Q: What does DFT-r2SCAN give for Hf5TlPbB8 (P3m1, No. 156)?
A: The net moment is 0.0 μB per atom.

Q: What does DFT-PBEsol give for Mo13C10 (Imm2, No. 44)?
A: The net moment is 0.0 μB per atom.

Task: estimate the r2SCAN+rVV10 result for Na2Sr3LaCuZn4GeSi4 (R3m, No. 160).
Answer: net moment 0.0 μB per atom

Task: estimate the r2SCAN+rVV10 result for Ba40ZrBi15O16 (I4/mmm, No. 139) (remark: the magnetic order is undecided).
Answer: net moment 0.0 μB per atom

Task: estimate the DFT-r2SCAN result for Zn6As3Br2Cl (I212121, No. 24).
Answer: net moment 0.0 μB per atom

Task: estimate the DFT-r2SCAN result for K2CuH3 (P21/c, No. 14).
Answer: net moment 0.0 μB per atom

Q: What does revTPSS give for Cr2Si (Fddd, No. 70)?
A: The net moment is 0.0 μB per atom.

Q: What does PBE0 give for Ca3MgO4 (Cmmm)?
A: The net moment is 0.0 μB per atom.